Computed values

PBEsol ΔSCF on r2SCAN+rVV10 geometries gives an F atom (bonded to Si of the surface) of reacted F2 (split into F (on Si) and FHO (with OH from the slab, with no bond to the surface)) on α-cristobalite SiO2(101) surface with 4.9 single silanol groups per nm² (adsorption density 0.61 nm⁻²) (remark: its lab check passed, but had no case like this; other products may be lower) a F 1s core-electron binding energy (CEBE) from the adsorbate-free substrate's vacuum level on a scale anchored to one measured line of 692.36 eV. HSE06 ΔSCF on r2SCAN+rVV10 geometries gives an F atom (bonded to Si; accepting an H bond from O; one of 2 alike) of intact adsorbed SiF2 on hydroxylated α-Al2O3(0001), with 15.3 bridging OH per nm² (coverage 0.73 per nm²) (remark: its lab check passed, but had no case like this) a F 1s core-electron binding energy (CEBE) from the adsorbate-free substrate's vacuum level on a scale anchored to one measured line of 689.84 eV. r2SCAN ΔSCF on r2SCAN+rVV10 geometries predicts that a surface F atom (bonded to Hf; 0.5 Å below the adsorbate-free surface's top heavy atom) beside intact adsorbed MoO2Cl2 on fluorinated monoclinic HfO2(-111), with 18.3 F per nm² (coverage 0.76 per nm²) (remark: its lab check passed, but had no case like this; the surface is metastable, as it has a lower form; a bond of the surface opens) has a F 1s core-electron binding energy (CEBE) from the adsorbate-free substrate's vacuum level on a scale anchored to one measured line of 691.14 eV. r2SCAN ΔSCF on r2SCAN+rVV10 geometries predicts that an F atom (bonded to W, and to Ru of the surface; F-W 2.14 Å, F-surface Ru 2.22 Å) of intact adsorbed WF6 on clean (0001) surface of ruthenium (adsorption density 0.99 nm⁻²) (remark: its lab check passed, but had no case like this) has a F 1s binding energy (referenced to the Fermi level, calibrated to one measured line) of 683.06 eV. PBEsol ΔSCF on r2SCAN+rVV10 geometries predicts that an F atom (bonded to Si of the surface) of reacted SiF4 (split into F3Si (on Si) and F (on Si)) on Si(100)-p(2×2) (clean, buckled dimers) (adsorption density 0.85 nm⁻²) (remark: its lab check passed, but had no case like this; other products may be lower) has a F 1s core-electron binding energy (CEBE) from the adsorbate-free substrate's vacuum level on a scale anchored to one measured line of 690.43 eV.